Cd₃Mg₃SSe₅ [Cm, monoclinic] was studied in PBEsol+D3 (remark: doubtful: it includes the strain energy of another functional's geometry), where its energy of mixing ΔE_mix (reference states: Cd₆SSe₅ and Mg₆SSe₅, both in space group P31m) equals 8.070 meV/atom.

Within r2SCAN, the (100) facet of LaPtPdGa₂ intermetallic [P4/nmm, tetragonal] (d_slab = 4.3 Å) is found to have a surface energy γ of 1.2 J/m².

Within r2SCAN, a Ga_Ag⁰ center in silver zinc gallium selenide (AgZnGaSe₃) [Cm, monoclinic] (36 atoms per supercell) is found to have a calculated largest energy gap near the Fermi level of 0.919 eV and a calculated HOMO-LUMO energy gap ΔE_HL of 0.919 eV.

Within HSE06, Ge substituting for Al in CaAlB3O7 [Cmme] (1 in 4) is found to have a calculated largest energy gap near the Fermi level of 4.054 eV, a calculated HOMO-LUMO energy gap ΔE_HL of 1.516 eV, a net μ_spin per cell of 1 μ_B and a maximum local spin moment of 0.281 μ_B.